Computed values

Formula, Symmetry, System, Functional, Surface energy [J/m²]
YRh2As2, P4/nmm, "(100) surface, 6.2 Å film", r2SCAN, 1.11